{"formula": "Sr2Zn2Ga", "sg": "C2/c", "xc": "r2SCAN meta-GGA", "interband ε2 (0.5 eV)": 70, "interband ε2 (0.75 eV)": 56, "interband ε2 (1 eV)": 45, "interband ε2 (1.25 eV)": 32, "interband ε2 (1.5 eV)": 25, "interband ε2 (2 eV)": 14}
{"formula": "Rh3CuGa4", "sg": "I4/mmm", "xc": "r2SCAN meta-GGA", "interband ε2 (3 eV)": 12, "interband ε2 (5 eV)": 7.1}